Simulation summary

Crystal; Symmetry; System; Functional; Remark; Result
rhombohedral TiRuO3; R3c; at 10 GPa; GLLB-SC; -; calculated E_gap 1.17 eV
MgOsP2; R3m; -; revPBE; -; "DOS within ~0.2 eV of E_F 0.916 states/eV per atom; Fermi-surface average of v_F 3.150 10⁵ m/s"
trigonal InAlPAs; P3m1; +1% biaxial strain in the (0001) plane; SevenNet-0+D3(BJ) (machine-learned potential); -; V/N 24.4 Å³/atom
orthorhombic GaAl2P2As; Imm2; +1.5% shear strain between [001] and [100]; r2SCAN meta-GGA; -; min. optical phonon freq. at Γ (imag. as negative) 110.4 cm^-1
trigonal MgCdZnSe3; P3m1; -; HSE06@PBE; -; calculated E_gap 1.96 eV
rhombohedral InGaO3; R3c; -; MACE-MPA-0 (machine-learned potential); without LO-TO splitting; top zone-centre optical mode 605 cm^-1
rhombohedral AgNbS3; R-3; R3 order with 38% unlike pairs; r2SCAN meta-GGA; -; V/N 20.8 Å³/atom
Zr4CN3; Cmmm; +2% uniaxial strain along [001], other dimensions held; PET-OMAD-S (machine-learned potential); -; "energy difference ΔE with respect to the unstrained lattice 5.876 meV/atom; stress along the uniaxial loading direction (positive for tension) 7.835 GPa"
monoclinic In2Al5; C2/m; +0.5% biaxial strain in the (100) plane; DFT-LDA; -; calculated E_gap 0.00 eV
Cd4HgZnS6; Cm; at 4 GPa; DFT (PBE); -; hole conductivity effective mass (directional harmonic mean) 0.269 m_0
In5Ga3; Pmmm; +6.75% shear strain between [001] and [010]; DFT (PBEsol); -; calculated E_gap 0.00 eV
rhombohedral HfZrO4 (hafnium zirconate); R-3m; -; DFT (PBE); -; hole conductivity effective mass (directional harmonic mean) 0.717 m_0
monoclinic Ge2STe; Cm; -; GW (G0W0@PBE); -; calculated E_g^dir 0.789 eV
orthorhombic SnHfO4; Cmmm; on the lattice of SnGeO4; GW (G0W0@PBE); -; calculated E_gap 5.13 eV
cubic CuTe (cupric telluride); Fm-3m; -; DFT (PBEsol); -; "DOS within ~0.2 eV of E_F 0.489 states/eV per atom; Fermi-surface average of v_F 9.576 10⁵ m/s"
hexagonal NaLiBa2P2; P-62m; -; PBE+D3(BJ); -; ΔH_f -0.97 eV/atom
trigonal LiCrOS; P3m1; -; HSE06 hybrid DFT; not the ground state; maximum site-projected spin moment 2.556 Bohr magnetons
orthorhombic TiPtSi2; Pmmm; -3.6% uniaxial strain along [010]; DFT (PBE); -; DOS within ~0.4 eV of E_F 0.541 states/eV per atom
hcp Tm; P63/mmc; -2% uniaxial strain along [11-20]; PET-OMat-S (machine-learned potential); -; "energy difference ΔE with respect to the unstrained lattice 2.236 meV/atom; stress along the uniaxial loading direction (positive for tension) -1.209 GPa"
cubic CaSe (calcium monoselenide); Fm-3m; on the lattice of PbSe; r2SCAN meta-GGA; -; hole conductivity effective mass (directional harmonic mean) 0.469 m_0
ZnCl2; R-3m; -; rVV10; -; "G_Hill 12.19 GPa; Hill Young's modulus E_H 32.00 GPa; elastic stiffness c11 73.70 GPa; elastic stiffness c12 32.76 GPa; elastic stiffness c13 11.23 GPa"
tetragonal WGeSi; I4mm; +0.5% biaxial strain in the (001) plane; DFT (PBE); -; "DOS within ~0.2 eV of E_F 0.172 states/eV per atom; Fermi-surface average of v_F 4.686 10⁵ m/s; energy difference ΔE with respect to the unstrained lattice 0.980 meV/atom; ⟨σ_∥⟩ (tension positive) 2.154 GPa"
tetragonal Pb2ZrTiO6 (lead zirconate titanate 50/50); P4mm; +1.6% biaxial strain in the (001) plane; DFT (PBEsol); -; "a-axis lattice constant 4.058 Å; c-axis length 8.231 Å; crystallographic density D_x 7.957 g/cm^3; average nearest-neighbor distance 2.080 Å; shortest bond length from O to its first coordination sphere 1.782 Å; longest O–neighbour distance in the first coordination sphere 2.068 Å"
BaPbZr2O6; P4/mmm; +0.5% biaxial strain in the (001) plane; HSE06@PBE; -; calculated E_g^dir 4.896 eV
rhombohedral In2AlGaO6; R3; -2% biaxial strain in the (0001) plane; DFT (PBE); -; V/N 10.8 Å³/atom
monoclinic BaZnOSe; Pm; -; SevenNet-l3i5 (machine-learned potential); -; V/N 23.3 Å³/atom
orthorhombic SnSi3; Pmma; on the lattice of GeSi3; DFT-LDA; -; DOS within ~0.2 eV of E_F 0.130 states/eV per atom
orthorhombic Si2P2O; Cmc2_1; +1% biaxial strain in the (001) plane; DFT (PBE); -; "a-axis lattice constant 10.21 Å; cell length b 6.431 Å; c-axis length 5.902 Å; crystallographic density D_x 2.300 g/cm^3; average nearest-neighbor distance 1.909 Å; shortest bond length from O to its first coordination sphere 1.686 Å"
α-cristobalite GeO2; P41212; -; SCAN; -; hole conductivity effective mass (directional harmonic mean) 2.598 m_0
cubic K2WAgCl6; Fm-3m; -; DFT (PBEsol); -; ΔH_f -1.03 eV/atom
LiYSi2O6; P4/mmm; at 4 GPa; vdW-DF-C09; -; calculated E_gap 4.28 eV
rhombohedral ScZnInO4; R3m; -; SevenNet-l3i5 (machine-learned potential); -; "G_Hill 50.38 GPa; Hill Young's modulus E_H 134.9 GPa; elastic stiffness c11 222.3 GPa; elastic stiffness c12 132.9 GPa; elastic stiffness c13 86.10 GPa; elastic stiffness c33 209.3 GPa"